crystal; symmetry; system; functional; remark; result
MgZn4Se4Te(010); Imm2; d_slab = 6.1 Å; HSE12; -; calculated electronic band gap 2.74 eV
BaSrBiAt; R3m; Na substituting for Sr, 1 in 7; DFT (PBEsol); doubtful; "total spin magnetic moment of the cell 0.499 Bohr magnetons; maximum local spin moment 0.069 Bohr magnetons"
MgLa2Ni4Ge3; P-4m2; neutral Ge vacancy (4-fold site), 30 atoms/cell; r2SCAN meta-GGA; -; "mean outward NN displacement Δr around the defect 0.285 Å; largest atomic shift in the host crystal 0.290 Å"
BaZnIn3; I4mm; neutral B interstitial, 25-atom cell; DFT-LDA; -; density of states within about 0.4 eV of the Fermi energy 0.334 states/eV per atom